We ran HSE on a complex of substitutional Hf on the Si site and substitutional Ge on the Si site in beta-Si3N4 (charge -1, spin 1/2, about C1 symmetry, nucleus: Si with 4 N at 1.68 to 1.78 Å, 2.89 Å from the atom with the most spin, the higher in isotropic coupling's size of 2 such) (remark: this charge is never the stable one) and found that its spin density integrated over the atom's Voronoi cell is 0.111 electrons, its p-orbital spin population in the atom's PAW sphere is 0.015 electrons and its d-projected spin magnetization within the atom's PAW sphere is 0.020 electrons. When a C atom (in a molecule with no bond to the surface; bonded to 2 H, C and Al; one of 3 alike) of intact adsorbed AlEt3 on Ru(0001) with 1 ML of H in fcc sites (coverage 0.99 per nm²) is calculated with RPBE ΔSCF on r²SCAN+rVV10 geometries (remark: not checked against measurements), the core-level C 1s binding-energy shift (relative to C bonded to 2 H, C and Al in gaseous AlEt3, after adding the adsorbate-free surface's work function) is -1.63 eV. We ran r²SCAN+rVV10 on r²SCAN geometries on (111) cleavage of cubic GaAs (space group F-43m) (with a stepped cut in a cell of 8.02 × 8.02 Å at 60°) (remark: not checked against measurements; may depend on the slab's thickness) and found that its work of cleavage into two relaxed surfaces with the energetically most favourable structure found at the r2SCAN level is 2.06 J m⁻². When substitutionally doped 2H-MoSe2 (P63/mmc, Cl on Se, site fraction 6.25%, N_Cl = 2.0×10²¹ cm⁻³) (bulk layered crystal, periodic array of neutral dopants, at the undoped r2SCAN+rVV10 lattice, site symmetry 3m, no spin-orbit coupling) is calculated with TASK on r²SCAN+rVV10 geometries (remark: not checked against measurements; another form is close in energy, and other methods may prefer it; its carriers are neither clearly free nor bound), the doping-induced valence band edge shift (aligned at the host cores) is -0.057 eV, the spectral weight P_Km(k) of the valence band edge state is 97 %, the Cl share of the VB edge is 0.5 % and the difference in valence band edge energy between spin channels (minority minus majority) is 0.087 eV. We ran r²SCAN molecular dynamics on the recoil ejection of Si(NH2) from the surface of mixed NH2/OH/NH-terminated a-Si2N2O (1.7, 3.4 and 3.4 per nm² respectively) (kick along the outward normal to the group Si(NH2) as a whole, which has 2 Si-O and 1 Si-N bonds to the surface and whose Si lies 2.33 Å below the highest atom, 1.18 nm² cell at 0 K, one trajectory after a recoil of 21.56 eV) (remark: a learned potential made the glass) and found that its surface-normal KE of Si(NH2) at 5.59 fs is 18.52 eV, its surface-normal KE of Si(NH2) at 11.47 fs is 12.84 eV, its surface-normal KE of Si(NH2) at 19.14 fs is 8.14 eV, its surface-normal KE of Si(NH2) at 29.23 fs is 5.40 eV, its surface-normal KE of Si(NH2) at 39.73 fs is 4.19 eV and its surface-normal KE of Si(NH2) at 51.73 fs is 3.28 eV. We ran r²SCAN on Ga_i at the 30° Shockley partial in cubic Si (space group Fd-3m) (Burgers vector 1/6⟨112⟩, line along ⟨110⟩, glide plane (111), core structure: glide set, with its core atoms paired along the line, one defect per 15.4 Å of line) (remark: not checked against measurements) and found that its Fermi level above the bulk VBM at which the defect at the core changes between charge states +1 and 0 is 0.62 eV. We ran r²SCAN+rVV10//rev-vdW-DF2 on cyclo[CH(O)CH2CH2CHCHCH2CH2CH](ads) + O(ads) → cyclo[CCH(O)CH2CH2CHCHCH2CH2](ads) + OH(ads) on Rh(100) (remark: the same calculation in rev-vdW-DF2 missed its lab check) and found that its activation energy relative to the separately adsorbed reactants is 0.98 eV. We ran detailed balance with unit sticking on r²SCAN+rVV10//rev-vdW-DF2 on O2* on Al/Cu-terminated θ-CuAl2(101) (remark: the same calculation in rev-vdW-DF2 missed its lab check on binding energies; some starts fell apart, so it may be short-lived) and found that its log10 of the thermal desorption rate constant k_des in s⁻¹ at 200 °C is -14.9, its log10 of the thermal desorption rate constant k_des in s⁻¹ at 300 °C is -9.5 and its log10 of the thermal desorption rate constant k_des in s⁻¹ at 400 °C is -5.6. When gaseous Cu(nacnac)(C2H4) (name: (N,N'-dimethyl-2,4-pentanediiminato)(ethylene)copper) is calculated with G0W0@ωB97X-D3(BJ)//ωB97X-D3(BJ) (remark: not checked against measurements), the E_B of occupied level 7 (numbered from the HOMO, degenerate levels grouped) is 10.1 eV, the E_B of occupied level 8 (numbered from the HOMO, degenerate levels grouped) is 10.6 eV, the E_B of occupied level 9 (numbered from the HOMO, degenerate levels grouped) is 10.7 eV, the E_B of occupied level 10 (numbered from the HOMO, degenerate levels grouped) is 11.2 eV, the E_B of occupied level 11 (numbered from the HOMO, degenerate levels grouped) is 11.8 eV and the E_B of occupied level 12 (numbered from the HOMO, degenerate levels grouped) is 12.4 eV. We ran GGA-PBEsol on the band of the Hf-Cl stretch of Cl bonded to Hf (2 modes per cell) at the reacting site after the step HfCl4 → HfCl3* + Cl* on bare Pt(111) (1.1 nm² cell) (remark: not checked against measurements; the product may have lower forms) and found that its out-of-plane IR intensity per cell is 21 km/mol. We ran GGA-PBEsol on a C adatom on Os(0001) (remark: the same calculation in r2SCAN+rVV10 missed its lab check on barriers) and found that its activation energy for adatom hopping along the easiest direction is 0.915 eV. When gaseous IrO(OH)2 (name: dihydroxooxoiridium) is calculated with binary-encounter-Bethe (BEB) theory on Hartree-Fock orbitals with an ωB97M-V threshold (remark: not checked against measurements), the total ionization cross section at an incident electron energy of 10 eV is 0.0136 Å². We ran rev-vdW-DF2 on the band of the bend of OH bonded to Zn (one mode per cell) at the reacting site before the step Zn-O-H* + Hf(NMe2)4 → Zn-O-Hf(NMe2)3* + HNMe2 (earlier: ZnMe2 binds at O-H and loses Me as CH4, then H2O replaces the grafted group's Me with OH, releasing CH4) on (101)-oriented alpha-cristobalite SiO2 with 4.9 Q3 Si-OH surface sites per nm² (1.6 nm² cell) (remark: not checked against measurements) and found that its out-of-plane IR intensity per cell is 21 km/mol. We ran LC-ωPBE-D3(BJ)/SMD//B3LYP-D4 on hydrolysis of the Ga–N bond in the GaN cluster model GaCl2(H2O)-NHGa(OH)2(H2O) by H2O in aqueous solution (3 further explicit waters, in pure water, hydrolysis) (remark: this method missed its lab check; includes the metal's uptake of water; the metal may hold too few waters; forms with a further bridge, which can be much lower, were left out) and found that its free energy of the pre-reaction complex with respect to the isolated reactants at 25 °C is 5.4 kJ mol⁻¹, its free energy barrier to Ga–N bond breaking measured from the isolated reactants at 25 °C is 58.6 kJ mol⁻¹ and its ΔG(separated reactants → product complex) at 25 °C is -21.6 kJ mol⁻¹. When the reaction Co(acac)3* → Co(acac)2* + acac* on Co/Si-terminated CoSi2(110) (acac: acetylacetonate) is calculated with r²SCAN+rVV10//rev-vdW-DF2 (remark: the same calculation in rev-vdW-DF2 missed its lab check; DFT didn't follow the whole path), the barrier height from the adsorbed reactant to the transition state is 0.64 eV and the apparent activation energy relative to the gas-phase reactant is -1.89 eV. We ran r²SCAN ΔSCF on a complex of substitutional F on the C site and substitutional Al on the Si site in 4H-SiC (4H polytype, charge +2, on the C site with 4 Si at 1.89 Å and the Si site with 4 C at 1.89 to 1.90 Å, atom: F with 2 Si at 1.89 to 2.35 Å and 1 Al at 2.02 Å, part of the defect) (remark: such values missed their lab check, which had only other elements) and found that its F 1s XPS chemical shift vs. F on the C site (q = +1) is 0.71 eV, its initial-state contribution to the F 1s core-level shift relative to substitutional F on the C site in charge state +1 is 0.96 eV and its F 1s XPS shift due to final-state effects (referenced to fluorine substituting for carbon in the +1 charge state) is -0.25 eV. We ran HSE06 ΔSCF on r²SCAN geometries on an In atom (neighbours O at 2.15, 2.18, 2.19 and 2.19 Å; H at 1.84 Å; nearest metal Zn at 2.86 Å; 1.84 Å from the defect) at an O vacancy holding one H (charge -1; as H on metal; the missing O was bonded to 4 In; nearest metals In at 1.7 Å, In at 2.4 Å, In at 2.4 Å, In at 2.8 Å and Zn at 3.4 Å) in amorphous In-Zn oxide (In:Zn = 5:1) (remark: not checked against measurements; a learned potential made the glass; metals trap two of the electrons, and in HSE06 such forms are almost never as stable as charge +1; without the cell's charged background, about 0.2 eV higher per unit of positive charge) and found that its In 3d XPS binding energy shift vs. the mean over In atoms in the defect-free film is -0.23 eV. When H_i close to the Ge(001)–HfO2 boundary (1.2 Å into the Ge from interface 2, the lower (001) face of Ge against HfO2, bonded to 1 O at charge +1, bonded to 1 O at charge -1, Fermi level at the VBM of Ge, against H2 molecules) is calculated with HSE (remark: one site in one model; includes a wider rearrangement of the stack; the H stays a proton, with its electrons on the stack's own atoms; its depth differs with its charge; not checked against measurements), the defect formation energy in charge state -1 is 0.96 eV. We ran ωB97X-D3(BJ) on the pre-reaction complex of the gas-phase ligand exchange SiBr2(CH3)2 + Al(CH3)3 → SiBr(CH3)3 + Al(CH3)2Br (singlet) and found that its molar entropy at 298 K and 1 bar referenced to the isolated reactants is -161.2 J/(mol K) and its net Hirshfeld charge on the first reactant moiety is 0.23 e. We ran HSE06 on r²SCAN geometries on a Zn atom (bonded to 4 O; 3.90 Å from the defect) at an O vacancy holding one H (charge +1; as H on metal; the missing O was bonded to 2 In and 2 Zn; nearest metals Zn at 1.8 Å, In at 2.0 Å, In at 2.5 Å, Zn at 2.7 Å and In at 3.5 Å) in amorphous oxide with a metal composition of In:Ga:Zn = 2:1:3 (remark: such values missed their lab check; a learned potential made the glass) and found that its C_Q(⁶⁷Zn) is -20.0 MHz. We ran r²SCAN on a complex of a vacant Ga site and substitutional S on the N site in hexagonal GaN (net spin 3 μB at charge +1 and 2 μB at charge 0, in a metastable form at charge 0) (remark: the spin is unsure; this method missed its lab check) and found that its (0/1+) donor level above the valence band is 0.64 eV and its (0/1+) donor level below the conduction band is 1.72 eV. When gaseous Ga(NH2)(NHtBu)2 (name: amidobis(tert-butylamido)gallium) is calculated with G0W0@ωB97X-D3(BJ)//ωB97X-D3(BJ) (remark: not checked against measurements), the E_B of occupied level 26 (numbered from the HOMO, degenerate levels grouped) is 27.2 eV. We ran r²SCAN+rVV10 on rev-vdW-DF2 geometries on an ordered monolayer of the thiol C4H10S (R-SH → RS* + H*, R = butyl, H* on a surface anion) on bare hexagonal La2O3(0001) (3.74 molecules per nm², 2 per cell) (remark: this kind of calculation missed its lab check; such changes were mostly too negative; includes a rearrangement of the surface) and found that its Φ_coated − Φ_uncoated (step in E_vac at zero band bending) is -0.40 eV. When the surface reaction cyclo[CH(SiI3)CHCHCHCH]* -> cyclo[CH(SiI2)CHCHCHCH]* + I* on Si-terminated ZrSi2(021) (cell setting with c < a < b) is calculated with rev-vdW-DF2 (remark: not checked against measurements), the reaction energy for separately adsorbed reactants and products is -1.10 eV. We ran harmonic transition-state theory on r²SCAN+rVV10//rev-vdW-DF2 on CH3OH* decomposition into CH3* and OH* on the Ir(111) surface carrying 3.1 acac groups per nm² (1.61 nm² cell, acac: acetylacetonate) (remark: the same calculation in rev-vdW-DF2 missed its lab check on clean surfaces' barriers; the layer has a lower arrangement that the search missed; the search may have missed a lower arrangement of the layer; only an estimate, as no saddle converged) and found that its 200 °C forward rate constant, log10(k/s⁻¹) is -2.0, its 300 °C forward rate constant, log10(k/s⁻¹) is 0.2, its 400 °C forward rate constant, log10(k/s⁻¹) is 1.8 and its log10 of the unblocked reaction probability per gas-surface encounter at 300 °C (no blocking by the layer) is -11.3. When vacancy-assisted Al migration in hexagonal NbSi2 (space group P6222) (on Si's site, paired with a vacancy of Si) is calculated with r²SCAN, the net Bader charge of the Al atom in the transition state is 1.27 e, the local magnetic moment on Al in the transition state is 0 Bohr magnetons, the relaxation volume at the saddle point is 3.9 Å3, the nearest aluminum-silicon distance at the transition state is 2.54 angstrom and the nearest aluminum-niobium distance at the transition state is 2.65 angstrom. When Re impurity in hexagonal Pd2Si (space group P-62m) (rich limits set by the pure elements or spontaneous vacancies, ignoring other compounds) is calculated with RPBE on r²SCAN geometries (remark: not checked against measurements; this route is in doubt), the activation energy for interstitial diffusion at equilibrium under Pd-rich conditions, referenced to the most stable site is 2.72 eV and the activation energy for interstitial diffusion at equilibrium under Si-rich conditions, referenced to the most stable site is 3.64 eV. When the reaction Si-C + H2S → Si-SH + H-C of one molecule with one Si-C bond in hydrogenated amorphous silicon carbide (SiC:H) with 42% H (modelled as Si40C44H60) (at one 1.9 Å bond picked for a low transition state, with the attacked Si bonded to 4 C, and the leaving C to 4 Si at angles of 86°, 121° and 122° to the bond) is calculated with r²SCAN+rVV10 (remark: this method missed its lab check on reaction energies; the glass is a bond-switching model), the reaction free energy ΔG (T = 25 °C, p = 1 bar for each gas) is 1.87 eV, the reaction free energy ΔG (T = 400 °C, p = 1 bar for each gas) is 2.52 eV and the reaction free energy ΔG (T = 900 °C, p = 1 bar for each gas) is 3.33 eV. When the band of the Ga-O stretch of OH bonded to Ga (one mode per cell) at the reacting site after the step O-SiH3* + H2O → O-SiH2(OH)* + H2 (earlier: SiH3(NiPr2) binds at O-H and loses NiPr2 as HNiPr2) on amorphous InGaZnO4 surface model (OH coverage = 6.9 nm⁻²) (1.2 nm² cell) is calculated with rev-vdW-DF2 (remark: such values missed their lab check in r2SCAN+rVV10; one small patch, and a learned potential made the glass; the product may have lower forms), the harmonic frequency is 582 cm-1. When cation-codoped polar orthorhombic HfO2 containing Si (6.25% of cation sites) and Sn (6.25% of cation sites) (stress-free, one quasi-random Hf28Si2Sn2O64 cell, uniform polarization reversal with the polar and spacer layers swapping roles) is calculated with r²SCAN+rVV10 (remark: not checked against measurements; the polar phase is strongly distorted), the ferroelectric switching barrier is 18.8 meV per formula unit, the energy of the switched state relative to the initial state, with the dopant sites unchanged is -4.2 meV per formula unit and the ferroelectric polarization P_s along c, half of the total reversal 2P_s is 32.2 μC/cm2. We ran r²SCAN on a complex of substitutional Ta on the Hf site and substitutional Ga on the Hf site in HfZrO4 (space group Pc) (an ordered alloy, in its lowest form at each charge) (remark: the supercell may bias an open shell's anisotropy; not checked against measurements) and found that its lowest of the three principal elastic dipole components, charge -1, Fermi level pinned to the VBM (positive = lattice dilation) is -4.8 eV, its intermediate principal double-force moment of the defect (elastic dipole, positive = expansive), charge -1, Fermi level at the top of the valence band is -4.0 eV and its maximum eigenvalue of the elastic dipole tensor P_ij for q = -1 and E_F = E_VBM (positive = expansive) is 2.7 eV. When an ordered monolayer of the carboxylic acid C5H10O2 (R-COOH → RCOO* + ½ H2, R = butyl) on clean Ti(0001) single-crystal surface (4.49 molecules per nm², 1 per cell) is calculated with optB88-vdW on rev-vdW-DF2 geometries (remark: this kind of calculation missed its lab check; r2SCAN+rVV10's magnetism here may be an artefact; such changes were mostly too negative; noisy by about 0.05 eV; a carboxylate has bent over, and binds through its carbon too; without spin, though the layer may be magnetic), the ΔΦ is -1.38 eV.